Computed values

* Co in P63/mmc, cleavage through a sheet of Sb on Co sites in the (0001) plane, 4.78 Sb per nm² or 1 per 4 primitive cells of the plane, neutral cell, cut between atomic planes 1.98 Å apart: r2SCAN+rVV10 on rescaled PBEsol geometries (remark: not checked against measurements) relaxed work of separation (both faces together) 3.13 J/m²
* calcium- and hafnium-codoped wurtzite AlN, with 16.7% and 16.7% of cation sites occupied, respectively, (0001) layer biaxially strained by +1%, one Al₃₂Ca₈Hf₈N₄₈ quasirandom cell, no configurational averaging: r2SCAN+rVV10 mean Born effective charge of N (perpendicular to c) -2.70 e, mean Born effective charge of N (along c) -2.85 e
* clean (110) surface of tungsten, reaction [C2H3O2]* + HfCp2Me2 → Me* + [C2H3O2]Hf(C5H5)2Me* (HfCp2Me2 = bis(cyclopentadienyl)dimethylhafnium) at a full inhibitor layer of acetic acid (bound by AcOH → C2H3O2* + ½ H2; 7.4 per nm²), less one molecule per cell,, 1.48 nm² periodic slab, gas held at 10 Pa: transition-state theory on r2SCAN+rVV10 (remark: not checked against measurements; from a constrained structure, not a true saddle; with estimated vibrations) Arrhenius activation energy of the reaction from the adsorbed state (250 °C) 3.56 eV, log10 of the prefactor of the reaction from the adsorbed state in s⁻¹ (250 °C) 10.0, log10 of the rate constant of the reaction from the adsorbed state in s⁻¹ (250 °C) -24.3, log10 of the reaction probability per collision (250 °C) -38.5
* an isolated pair of neutral In and Ta atoms, lowest electronic state found, relative to the separate atoms: scalar-relativistic LDA (remark: not checked against measurements; lacks spin-orbit coupling, which matters here) interaction energy (1.1 Å apart) 169.4 eV, interaction energy (1.2 Å apart) 110.4 eV, interaction energy (1.3 Å apart) 72.33 eV, interaction energy (1.4 Å apart) 47.50 eV, interaction energy (1.5 Å apart) 31.19 eV, interaction energy (1.6 Å apart) 20.33 eV